DFT results

## Ir₂Ni₅Ga [Fmmm, orthorhombic], (110) slab, 4.2 Å slab
r2SCAN results
remark: doubtful
work function: 5.07 eV

## Sc6InGaN8 [C2]
PET-MAD-S 1.6 (machine-learned potential) results
volume: 11.3 Å³/atom